First-principles data

crystal & space group & method & result \\
\hline
YAgS2 & R-3m & r²SCAN+rVV10 & average net Bader charge per Ag atom 0.37 e; average net Bader charge per Y atom 2.05 e; average net Bader charge per S atom -1.21 e \\
In2 S1 Te2 & I4$_1$md & r²SCAN+rVV10 & average net Bader charge per In atom 0.97 e; average net Bader charge per Te atom -0.53 e; average net Bader charge per S atom -0.88 e \\
Ca2MgPd3Ge4 & P-4m2 & DFT (r2SCAN) & average net Bader charge per Ca atom 1.43 e; average net Bader charge per Mg atom 1.55 e; average net Bader charge per Pd atom -0.89 e; average net Bader charge per Ge atom -0.43 e \\
Cu1 Ga1 I4 & I$\bar{4}$ & r²SCAN+rVV10 & average net Bader charge per Cu atom 0.39 e; average net Bader charge per Ga atom 1.02 e; average net Bader charge per I atom -0.35 e \\
RbHgBeF6 & C2 & DFT (r2SCAN) & average net Bader charge per Rb atom 0.94 e; average net Bader charge per Hg atom 1.60 e; average net Bader charge per Be atom 1.78 e; average net Bader charge per F atom -0.72 e \\
Bi1 Ni1 Pt1 & P$\bar{3}$m1 & r²SCAN+rVV10 & average net Bader charge per Ni atom 0.19 e; average net Bader charge per Pt atom -0.75 e; average net Bader charge per Bi atom 0.56 e \\
Ca1 Cl6 In1 Y1 & P$\bar{3}$1c & r²SCAN+rVV10 & average net Bader charge per Ca atom 1.60 e; average net Bader charge per Y atom 2.18 e; average net Bader charge per In atom 0.85 e; average net Bader charge per Cl atom -0.77 e \\
Cl5 Dy3 O6 Si2 & C2/m & DFT (r2SCAN) & average net Bader charge per Dy atom 2.23 e; average net Bader charge per Si atom 3.34 e; average net Bader charge per O atom -1.61 e; average net Bader charge per Cl atom -0.74 e \\
GdSI & Pmmn & r²SCAN+rVV10 & average net Bader charge per Gd atom 1.93 e; average net Bader charge per S atom -1.29 e; average net Bader charge per I atom -0.63 e \\
Au3 Ba2 Ga1 Ge4 & P$\bar{4}$m2 & DFT (r2SCAN) & average net Bader charge per Ba atom 1.30 e; average net Bader charge per Au atom -0.85 e; average net Bader charge per Ga atom 0.11 e; average net Bader charge per Ge atom -0.04 e \\
PdSe6Cl2 & P21/c & r²SCAN+rVV10 & average net Bader charge per Pd atom 0.46 e; average net Bader charge per Se atom 0.09 e; average net Bader charge per Cl atom -0.52 e \\
Ni2 Sc3 Zn4 & C2/m & DFT (r2SCAN) & average net Bader charge per Sc atom 1.52 e; average net Bader charge per Ni atom -1.10 e; average net Bader charge per Zn atom -0.59 e \\
S1 Te1 Zr1 & C2/m & r²SCAN+rVV10 & average net Bader charge per Zr atom 1.98 e; average net Bader charge per Te atom -0.86 e; average net Bader charge per S atom -1.12 e \\
Ca4PdPt3 & P4/mmm & DFT (r2SCAN) & average net Bader charge per Ca atom 1.36 e; average net Bader charge per Pd atom -1.05 e; average net Bader charge per Pt atom -1.46 e \\
C10H12I2N2 & P-1 & r²SCAN+rVV10 & average net Bader charge per C atom 0.05 e; average net Bader charge per H atom 0.27 e; average net Bader charge per N atom -1.17 e; average net Bader charge per I atom -0.70 e \\
Fe10 Ge10 Tm9 & Immm & DFT (r2SCAN) & average net Bader charge per Tm atom 1.50 e; average net Bader charge per Fe atom -0.07 e; average net Bader charge per Ge atom -1.27 e \\
Ba6 P1 Se4 & Cmcm & r²SCAN+rVV10 & average net Bader charge per Ba atom 1.30 e; average net Bader charge per P atom -1.96 e; average net Bader charge per Se atom -1.46 e \\
Eu3Ag2 & P4/mbm & DFT (r2SCAN) & average net Bader charge per Eu atom 0.93 e; average net Bader charge per Ag atom -1.39 e \\
Au1 Ru2 Ta1 & P4/mmm & DFT (r2SCAN) & average net Bader charge per Ta atom 1.52 e; average net Bader charge per Ru atom -0.33 e; average net Bader charge per Au atom -0.87 e \\
Ni2 Th1 Zn1 & R$\bar{3}$m & DFT (r2SCAN) & average net Bader charge per Th atom 1.57 e; average net Bader charge per Ni atom -0.75 e; average net Bader charge per Zn atom -0.07 e \\
AgNiTe2 & R-3m & DFT (r2SCAN) & average net Bader charge per Ag atom 0.20 e; average net Bader charge per Ni atom 0.20 e; average net Bader charge per Te atom -0.20 e \\
Al1 Pt6 V1 & P4/mmm & DFT (r2SCAN) & average net Bader charge per V atom 1.44 e; average net Bader charge per Pt atom -0.60 e; average net Bader charge per Al atom 2.13 e \\
Nb1 Rb3 S4 & Pnma & r²SCAN+rVV10 & average net Bader charge per Rb atom 0.83 e; average net Bader charge per Nb atom 1.92 e; average net Bader charge per S atom -1.10 e \\
Cr2MnSi6 & C222 & DFT (r2SCAN) & average net Bader charge per Cr atom 0.44 e; average net Bader charge per Mn atom 0.16 e; average net Bader charge per Si atom -0.17 e \\
Nb1 O8 Tl1 V2 & Pnma & DFT (r2SCAN) & average net Bader charge per Tl atom 0.87 e; average net Bader charge per Nb atom 2.96 e; average net Bader charge per V atom 2.28 e; average net Bader charge per O atom -1.05 e \\
Ir2 Mn1 Ru1 & P4/mmm & DFT (r2SCAN) & average net Bader charge per Mn atom 0.92 e; average net Bader charge per Ru atom 0.10 e; average net Bader charge per Ir atom -0.51 e \\
Sr2NiPt4Si3 & P-4m2 & DFT (r2SCAN) & average net Bader charge per Sr atom 1.41 e; average net Bader charge per Ni atom 0.15 e; average net Bader charge per Pt atom -1.34 e; average net Bader charge per Si atom 0.80 e \\
La12Co6Si & Im-3 & DFT (r2SCAN) & average net Bader charge per La atom 0.87 e; average net Bader charge per Co atom -1.33 e; average net Bader charge per Si atom -1.95 e \\
ludwigite-type Ni$_2$GaO$_2$(BO$_3$) & - & r²SCAN+U & average net Bader charge per Ni atom 1.35 e; average net Bader charge per Ga atom 2.00 e; average net Bader charge per B atom 2.41 e; average net Bader charge per O atom -1.42 e \\
Co7 Ni1 Si16 & Fm$\bar{3}$m & DFT (r2SCAN) & average net Bader charge per Co atom -1.13 e; average net Bader charge per Ni atom -1.11 e; average net Bader charge per Si atom 0.56 e \\
Mn1 O7 Rb2 V2 & P4$_2$/mnm & r²SCAN+U & average net Bader charge per Rb atom 0.89 e; average net Bader charge per Mn atom 1.56 e; average net Bader charge per V atom 2.26 e; average net Bader charge per O atom -1.12 e \\
Hf1 Se10 Ti4 & P$\bar{3}$m1 & r²SCAN+rVV10 & average net Bader charge per Hf atom 2.02 e; average net Bader charge per Ti atom 1.72 e; average net Bader charge per Se atom -0.89 e \\